DFT results

crystal  system  functional  remark  standard Gibbs energy change at 25 °C [kJ/mol]
the aqueous conversion of [RuF(H2O)5]³⁺ (octahedral, triplet) to [RuF(H2O)5]³⁺ (octahedral, singlet)  -  ωB97M-V/SMD//B3LYP-D4 with no outer waters  not checked against measurements  70.4
aqueous conversion of [Sn(C2H6O7P2)(OH)2(H2O)2] (octahedral, singlet, ligand bound by 2 phosphoryl O, protonated at alcohol O and phosphoryl O ×2) to [Sn(C2H7O7P2)(OH)3(H2O)2] (octahedral, singlet, ligand bound by 1 phosphoryl O, protonated at alcohol O and phosphoryl O ×3)  balanced by liquid water; ligand, in any protonation state: 1-hydroxyethane-1,1-diphosphonate  PBE0-D3(BJ)/SMD//B3LYP-D4 with no outer waters  not checked against measurements  27.0
aqueous conversion of [Sr(C2O4)(H2O)6] (square antiprismatic, singlet, ligand bound by 2 carboxyl O) to [Sr(C2O4)(H2O)7] (square antiprismatic, singlet, ligand bound by 1 carboxyl O)  balanced by liquid water; ligand, in any protonation state: oxalate  ωB97M-V/SMD//B3LYP-D4 with no outer waters  not checked against measurements  16.0
the aqueous conversion of [ZnF(H2O)5]⁺ (octahedral, singlet) to [ZnF(H2O)4]⁺ (trigonal bipyramidal, singlet)  balanced by liquid water  PBE0-D3(BJ)/SMD//B3LYP-D4 with no outer waters  not checked against measurements  0.7
aqueous conversion of [NiF2(OH)(H2O)3]⁻ (distorted octahedral, triplet) to [NiF2(OH)(H2O)]⁻ (tetrahedral, triplet)  any H2O consumed or released counted as liquid water  ωB97M-V/SMD//B3LYP-D4 with no outer waters  not checked against measurements  10.3
aqueous conversion of [Mn(C5H7O2)(H2O)4]⁺ (octahedral, sextet, ligand bound by 2 carbonyl O) to [Mn(C5H7O2)(H2O)3]⁺ (trigonal bipyramidal, sextet, ligand bound by 2 carbonyl O)  balanced by liquid water; ligand, in any protonation state: acetylacetonate  LC-ωPBE-D3(BJ)/SMD//B3LYP-D4 with no outer waters  not checked against measurements  6.5
aqueous conversion of [RuF5(OH)]³⁻ (octahedral, doublet) to [RuF5(OH)]³⁻ (octahedral, quartet)  -  r2SCAN-D4/SMD//B3LYP-D4 with no outer waters  not checked against measurements  61.2
aqueous conversion of [Hg(C2H7NO)(H2O)3]²⁺ (roughly trigonal bipyramidal, singlet, ligand bound by 1 alcohol OH and 1 amine N, protonated at coordinated alcohol O) to [Hg(C2H7NO)(H2O)2]²⁺ (seesaw, singlet, ligand bound by 1 alcohol OH and 1 amine N, protonated at coordinated alcohol O)  balanced by liquid water; ligand, in any protonation state: ethanolamine  PBE0-D3(BJ)/SMD//B3LYP-D4 with no outer waters  not checked against measurements  -3.2